DFT results

compound  symmetry  system  theory  anisotropic Eliashberg Tc with the r2SCAN functional (incl. SOC correction, if any) [K]
Ca2Zn  I4/mmm  -  anisotropic Eliashberg theory in r²SCAN  0.0
NiCu7  Fm-3m  -  anisotropic Eliashberg theory in r²SCAN  0.0
RbRhP  P4/nmm  -  anisotropic Eliashberg theory in r²SCAN  0.0
Sc5O7  C2/m  spin-orbit: if heavy  anisotropic Eliashberg theory in r²SCAN  1.4
Sc2Mg2Ag  I4/mmm  -  anisotropic Eliashberg theory in r²SCAN  0.1
Y2Cu2Si3  Cmcm  spin-orbit: if heavy  anisotropic Eliashberg theory in r²SCAN  0.0
Dy3CS2  C2/m  spin-orbit: if heavy  anisotropic Eliashberg theory in r²SCAN  0.1
Sc3Zr5N8  R-3m  -  anisotropic Eliashberg theory in r²SCAN  6.7
Ti2ZnN MAX phase  -  spin-orbit: if heavy  anisotropic Eliashberg theory in r²SCAN  2.4
ScPdCu4  F-43m  -  anisotropic Eliashberg theory in r²SCAN  0.2
TiVN  P4/nmm  -  anisotropic Eliashberg theory in r²SCAN  2.8
Sc2RhAl  P4/mmm  -  anisotropic Eliashberg theory in r²SCAN  5.4
CaZrAs2  I4_1/amd  spin-orbit: if heavy  anisotropic Eliashberg theory in r²SCAN  0.0
V4SiC2  Cmcm  -  anisotropic Eliashberg theory in r²SCAN  0.3
Zr3Cu4Ga4  Immm  -  anisotropic Eliashberg theory in r²SCAN  0.0
CaPd4Ge2  P4_2/mnm  -  anisotropic Eliashberg theory in r²SCAN  0.4
Sc3AlO  Pm-3m  spin-orbit: if heavy  anisotropic Eliashberg theory in r²SCAN  0.8
Sc2InS  P6_3/mmc  -  anisotropic Eliashberg theory in r²SCAN  0.2
NaBa2O  Cmme  -  anisotropic Eliashberg theory in r²SCAN  0.0
ZrRhIn5  P4/mmm  -  anisotropic Eliashberg theory in r²SCAN  0.7
Sc6MgRu5  Immm  -  anisotropic Eliashberg theory in r²SCAN  0.0
Nb2Si  I4/mcm  -  anisotropic Eliashberg theory in r²SCAN  0.4
Sc4S3  Cmmm  -  anisotropic Eliashberg theory in r²SCAN  0.3
Sc3SiS2  Immm  -  anisotropic Eliashberg theory in r²SCAN  0.0
Zr3CuO  Cmcm  -  anisotropic Eliashberg theory in r²SCAN  4.6
Sc5O6  C2/m  spin-orbit: if heavy  anisotropic Eliashberg theory in r²SCAN  0.6
Mo2Si  Fddd  -  anisotropic Eliashberg theory in r²SCAN  0.5
Y4GaS3  I4/mmm  -  anisotropic Eliashberg theory in r²SCAN  0.0
ZrZn2In  P4/mmm  -  anisotropic Eliashberg theory in r²SCAN  0.0
Ti8C2N3  C2/m  -  anisotropic Eliashberg theory in r²SCAN  0.3
SrPd  Pm-3m  spin-orbit: if heavy  anisotropic Eliashberg theory in r²SCAN  0.0
ScTi3N4  R-3m  spin-orbit: if heavy  anisotropic Eliashberg theory in r²SCAN  6.1